DFT results

r²SCAN run on TaRu [#129] finished: near-Fermi-level density of states (DOS, window half-width ≈ 0.2 eV) = 0.766 states/eV per atom, average Fermi velocity = 3.645 10⁵ m/s
r²SCAN run on CuAu5In2 [#25], biaxially strained by -2% in the (010) plane (remark: doubtful: the k-mesh, or the interpolation on it, may be too coarse) finished: near-Fermi-level density of states (DOS, window half-width ≈ 0.2 eV) = 0.310 states/eV per atom
OFR2 run on Cr2Pd3Pt5 [Pm], spins alternating (001) planes finished: near-Fermi-level density of states (DOS, window half-width ≈ 0.2 eV) = 1.203 states/eV per atom, max. atomic spin moment ms = 2.919 Bohr magnetons, ΔE vs. ferromagnetic start = -149.4 meV per Cr atom
r²SCAN run on Sc3Rh2Pt [#123] (remark: doubtful: the k-mesh, or the interpolation on it, may be too coarse) finished: near-Fermi-level density of states (DOS, window half-width ≈ 0.2 eV) = 0.422 states/eV per atom
N12 run on B2 iron monosilicide, -0.5% axial strain in the [001] direction finished: near-Fermi-level density of states (DOS, window half-width ≈ 0.2 eV) = 0.389 states/eV per atom, strain energy = 0.395 meV/atom, tension-positive uniaxial stress = -2.007 GPa
vdW-DF-cx run on Mo4SiC2P [#187] finished: near-Fermi-level density of states (DOS, window half-width ≈ 0.2 eV) = 0.648 states/eV per atom
rev-vdW-DF2 run on Ti3Se4Te2 [#187] finished: near-Fermi-level density of states (DOS, window half-width ≈ 0.2 eV) = 0.658 states/eV per atom
SOGGA run on Zr2MoSb [P4/mmm] finished: near-Fermi-level density of states (DOS, window half-width ≈ 0.2 eV) = 0.678 states/eV per atom, average Fermi velocity = 4.261 10⁵ m/s
GGA-PBEsol run on MnRu2PtNi4 [#123] finished: near-Fermi-level density of states (DOS, window half-width ≈ 0.2 eV) = 1.486 states/eV per atom, degree of spin polarisation around EF = 15.08 %, max. atomic spin moment ms = 2.559 Bohr magnetons, E_MAE (easy axis > 0) = 0.115 meV/atom, E_MCA/V (easy axis positive) = 1.546 MJ/m³, orbital magnetic moment of the most magnetic element = 0.037 Bohr magnetons
PBEsol+SOC run on ordered Fe3Si0.5Ge0.5 [#123], ferromagnetic (100) sheets with alternating magnetization finished: near-Fermi-level density of states (DOS, window half-width ≈ 0.2 eV) = 1.171 states/eV per atom, max. atomic spin moment ms = 2.735 Bohr magnetons, maximum absolute m_orb over all atomic sites = 0.053 Bohr magnetons, energy relative to the ferromagnetically initialized state = 104.6 meV per Fe atom
HSEsol run on Ti6GaN [#148] finished: near-Fermi-level density of states (DOS, window half-width ≈ 0.2 eV) = 0.489 states/eV per atom
r2SCAN+rVV10 run on Hf2VS2Se4 [#164], +1.6% axial strain in the [0001] direction finished: near-Fermi-level density of states (DOS, window half-width ≈ 0.2 eV) = 0.232 states/eV per atom, degree of spin polarisation around EF = 77.93 %, max. atomic spin moment ms = 1.412 Bohr magnetons, strain energy = 0.519 meV/atom, tension-positive uniaxial stress = 0.477 GPa
TM run on Y4PtAl3 [#25], -4.5% equibiaxial strain in (010), other strain components zero finished: near-Fermi-level density of states (DOS, window half-width ≈ 0.2 eV) = 0.834 states/eV per atom
r2SCAN+SOC run on MoAl [Pmma] finished: near-Fermi-level density of states (DOS, window half-width ≈ 0.2 eV) = 0.532 states/eV per atom, average Fermi velocity = 5.394 10⁵ m/s
BEEF-vdW run on Sc2AsTe [#166] finished: near-Fermi-level density of states (DOS, window half-width ≈ 0.2 eV) = 0.511 states/eV per atom, average Fermi velocity = 4.226 10⁵ m/s
HSE run on NbCu7 [#225], cell parameters taken from CrCu7 finished: near-Fermi-level density of states (DOS, window half-width ≈ 0.2 eV) = 0.796 states/eV per atom